First-principles data

SevenNet-l3i5 (machine-learned potential) run on 2H-NbSe2, O_Se defect, 1 out of 16 (remark: doubtful: it includes the strain energy of another functional's geometry) finished: energy of substitution = -1.95 eV